Computed values

According to HSE06, Sr17Cu18ZnP18 (space group No. 5) has an average volume per atom of 20.7 Å³/atom.

At the PBEsol level, HfTi3C4 (space group No. 221) shows an average volume per atom of 10.5 Å³/atom.